Computed values

Cd2SeTe [P3m1] by GW (G0W0 from r²SCAN) → theoretical band gap 1.15 eV